PBEsol predicts that NbTa6C7 (R-3m) (at 9 GPa) has a volume per atom of 10.7 A^3/atom.